Crystal; Space group; System; Method; Result
rhombohedral Sc3InO6; R-3; Pb-on-Sc substitution (site 1 of 2), 1 out of 12; r²SCAN; "total magnetization of the cell 0.999 Bohr magnetons; maximum site-projected spin moment 0.262 Bohr magnetons"
LiCdPSe4; I-4; (100) surface, 6.2 Å film; PBEsol; E_vac − E_CBM 3.9 eV
hexagonal Nb2Mn3Al; P63/mmc; Ta-on-Nb substitution, 1 out of 12; PBEsol; "lattice constant a 4.818 Å; c-axis length 7.964 Å; doped-site bond distance d_avg, averaged over the 16 nearest neighbours 2.860 Å; relative change in volume per atom -0.042 %"
ScIrCoGa; F-43m; (110) surface, 6.4 Å film; LDA; N(E) within ~0.2 eV of E_F 0.622 states/eV per atom